DFT results

Task: estimate the r2SCAN result for Sb in a void of the film (site 1, with 1 Ti, 4 Ge and 5 Si as neighbours) at a contact of amorphous Ti0.50(Si,Ge)0.50 on Si0.5Ge0.5, sample 14.
Answer: extra volume due to the impurity atom 36.3 Å3, energy remaining after the dopant is removed 0.00015 eV and magnitude of the volume change remaining once the dopant is removed 0.072 Å3

Task: estimate the r2SCAN result for a (101̄5) grain boundary in ruthenium doped interstitially with carbon at position 1.
Answer: grain-boundary free volume 0.367 Å and area-specific resistance 0.688 fΩ m²

Task: estimate the BEEF-vdW (VASP) result for O₂ on Nb(110) with 3/8 ML of preadsorbed O away from the pair.
Answer: O₂ dissociation energy barrier ΔE‡ 0.00 eV, O₂ dissociative chemisorption energy -9.12 eV and Φ before O₂ adsorption 4.85 eV

Q: What does HSE06 (VASP, unrelaxed, k points: 2) give for B_Si at the a-Ti₀.₅₀Si₀.₅₀/Si contact (plane 5, site 1, 4 Si neighbours, sample 26)?
A: The segregation energy with respect to a bulk site is -0.88 eV and the ΔΦBn is 1.03 eV.

Q: What does HSE06 (CP2K, on relaxed structures, basis: TZVP, mesh: 1, spin orbit: False) give for the O–Ir_Si–O hop of Si at Si(110)/SiO₂ (model D, site 29, Ir at the Si⁴⁺ position, θ(Si–O–Si) = 158°, 144°)?
A: The reaction energy of the hop is -1.01 eV.

Q: What does HSE06 give for the arsenic diffusion step along Si⁰-Si¹⁺-O with the Si⁰ replaced by Se (entry 27, 2.33 Å Si-Si bond, 143° Si-O-Si angle) in model A of the -1.2%-strained Si(110)–SiO₂ boundary?
A: The defect formation energy E_form, taking the atom in crystalline silicon as the reference is 1.08 eV, the reaction energy of the hop is 2.09 eV and the migration barrier height ΔEm is 2.19 eV.

Task: estimate the the mean of r2SCAN and BEEF-vdW result for O adsorbed on monolayer Rh on Os/Pt(111).
Answer: O chemisorption energy at 1/4 ML -1.89 eV, differential Ead of O (θ from 1/4 to 1/2 ML) -1.40 eV, oxygen adsorption energy for the coverage step from 1/2 to 1 ML -0.68 eV, Δφ(θ = 1/4 ML) 0.81 eV, ω⊥ of adsorbed O at θ = 1/4 ML 443 1/cm and E(swapped) − E(unswapped) for the top two layers under oxygen -0.10 eV per atom

Task: estimate the HSE06 (CP2K, on a learned potential's structure) result for O hopping along O-Si⁴⁺-O in amorphous SiO2, model B (around 50: Si-O-Si 129° and 134°).
Answer: migration barrier height ΔEm 1.38 eV

Q: What does a tunnelling model on HSE06 + spin-orbit coupling give for Al substituting for Si in plane 4 (site 3, 4 Si neighbors) at the a-Ti₀.₅₀Si₀.₅₀/Si interface, wide sample 3?
A: The log₁₀[ρc/(Ω cm²)] is -8.58.

Task: estimate the r2SCAN (VASP, on a learned potential's structure, mesh: 2) result for Si hopping along O-Si⁴⁺-O at a Si(110)/SiO2 interface, model A (around 27: Si-O-Si 143° and 151°).
Answer: reaction energy of the hop -1.22 eV

Q: What does MP2 (PySCF) give for the oxidative addition of the H₃Si–SiH₂OH bond to AlCl?
A: The ΔrE is -62.32 kJ mol⁻¹.

Task: estimate the HSE06 (VASP, k points: 12) result for oxygen on a monolayer of Rh on Os on Ru(0001) at +3% strain.
Answer: O chemisorption energy at 1/4 ML -1.80 eV and Δφ(θ = 1/4 ML) 0.79 eV

Task: estimate the r2SCAN (our DFT code, on a learned potential's structure, grain ang: 18, mesh ang: 48, relaxed ang: 12) result for a Σ = 3 (112) boundary in tungsten with Si_W at the site of large free volume.
Answer: segregation energy per point defect -0.35 eV

Q: What does kinetic Monte Carlo on the mean of r2SCAN and BEEF-vdW give for O_ads on Mo(110) (O₂ dose 30 L, dosing temperature 450 K)?
A: The oxygen coverage θO is 0.76 ML.

Q: What does CCSD(T) (Psi4, basis: cc-pV(T+d)Z) give for the oxidative addition of the H₃C–SiH₃ bond to Al(NH₂)?
A: The ΔE‡_ins is 156.69 kJ mol⁻¹.

Task: estimate the HSE06 result for Ge hop along O–C–O (C for Si⁴⁺, Si(110)/SiO₂ interface, model B, ε = +4.0%, around site 12, θ(Si–O–Si) = 132°, 135°).
Answer: migration barrier height ΔEm 3.34 eV